Computed values

(10-10)-oriented SnPb2SeTe2 surface in #164, 3.9 Å thick layer by LDA => surface energy γ 0.63 J m-2
(010)-oriented LiNa2N3O6 surface in #44, 10.3 Å thick layer by revPBE (remark: doubtful: it includes the strain energy of another functional's geometry) => surface energy γ 0.15 J m-2
hafnium(IV) selenide (HfSe2) in #14, (001) face, 9.9 Å thick layer by PET-OMAD-S (machine-learned potential) => surface energy γ 0.71 J m-2
(001)-oriented C49 hafnium digermanide surface, 3.7 Å thick layer by LDA => surface energy γ 1.56 J m-2